Computed values

vdW-DF gives a Pb(Hf) center in Hf3Zn3N (space group Fd-3m, No. 227) (substituted fraction x = 1/12) (remark: doubtful: it includes the strain energy of another functional's geometry) an energy of substitution of 3.38 eV.